Simulation summary

| formula | symmetry | system | method | computed widest gap near the Fermi level [eV] | computed gap between filled and empty levels [eV] |
|---|---|---|---|---|---|
| FrAsH | C2/m | neutral francium-site vacancy (V(Fr)), 36-atom cell | DFT (r2SCAN) | 0.763 | 0.000 |